Simulation summary

Cs4 F12 Ga2 K1 Li1 (#166)
functional: G0W0 with the Bethe-Salpeter equation (from r2SCAN)
calculated optical band gap (G0W0-BSE): 9.46 eV
lowest zero-momentum exciton energy EX (G0W0/BSE): 9.47 eV
calculated binding energy of the exciton associated with the optical gap: 1.68 eV

Hf3 N1 Sn1 (#63)
functional: r²SCAN
ρ_calc: 12.63 g/cm3
energy relative to competing phases: 15 meV/atom
cohesive energy per atom: 6.44 eV atom⁻¹
D(EF): 0.47 per eV per atom

Co3 La4 O9 (#62)
functional: r2SCAN+U
modulus of rigidity: 48 GPa
E-modulus: 127 GPa

O4 Pb1 Sr3 (#31)
functional: r²SCAN
surface oxygen vacancy formation energy: 4.80 eV

Al2 O5 Pb1 (#63)
functional: HSE
calculated bandgap energy: 2.93 eV

Cd1 Mg2 S2 Se1 (#36), Ag-for-Cd substitution
functional: the study of a defect (r2SCAN+rVV10, against HSE06's band edges, with one trapped carrier's self-interaction removed)
energy of formation of the defect with the Fermi energy at the gap centre, in the growth limit that favours it: 0.63 eV

Hf12 O32 Sn3 Tc1 (#5)
functional: PBE0
enthalpy of formation: -3.12 eV atom⁻¹

O2 Pr2 Te1(001) (#139)
functional: r²SCAN
specific surface energy: 0.72 J/m²